DFT results

According to DFT-HSE06, a complex of Sr on the Zr site and Ga on the Zr site (SrZr–GaZr) in baddeleyite (ZrO$_{2}$) (remark: shallow levels aren't counted) has a q$_{min}$ (most negative stable charge) of -3 e.

According to DFT-HSE06, Si on As's site next to a vacancy of As in cubic BAs (space group F-43m) (remark: Si_As–v_As(-2) can rearrange into a lower defect; shallow levels aren't counted) has a q$_{min}$ (most negative stable charge) of -2 e.